DFT results

## HfTa$_{4}$C$_{3}$N (Cm), +1% uniaxial strain along [100]
r2SCAN results
remark: doubtful: two programs disagree under PBEsol
extinction coefficient at 589 nm: 3.726
extinction coefficient at 193 nm: 1.833

## ZrTi$_{3}$Co$_{2}$Ge$_{2}$ (Pm)
PBEsol results
remark: doubtful: two programs disagree under PBEsol
extinction coefficient at 589 nm: 3.486

## TiSe5 (Cmcm), +2.4% biaxial strain in the (010) plane
mBEEF results
remark: doubtful
extinction coefficient at 589 nm: 2.412

## Pd$_{4}$CuAgSn$_{2}$ (P4/nmm)
r2SCAN results
remark: doubtful
extinction coefficient at 589 nm: 2.581